Simulation summary

a Ga dangling bond (backed by two As and one O) with Mg in place of the Ga near the interface of Al2O3 on Ga-terminated GaAs(001) (0.7 Å into GaAs from interface 1 (cation-terminated top (001) face of GaAs, in contact with Al2O3)) was studied in HSE06 hybrid DFT (remark: one site in one model; one charge is only metastable; the defect moves or rebonds away from this site; this method missed its lab check), where its +1/0 trap level above the GaAs valence band edge equals -0.21 eV.

a near-interface H_i at the GaAs(001)/pseudomorphic Al0.25Ga0.75As interface (5.6 Å into the Al0.25Ga0.75As from interface 1, bonded to 1 As + 1 Ga at charge +1, bonded to 1 Al at charge -1) was studied in TASK (remark: one site in one model; the same calculation in HSE06 missed its lab check), where its +1/-1 trap level above the GaAs valence band edge equals 0.63 eV.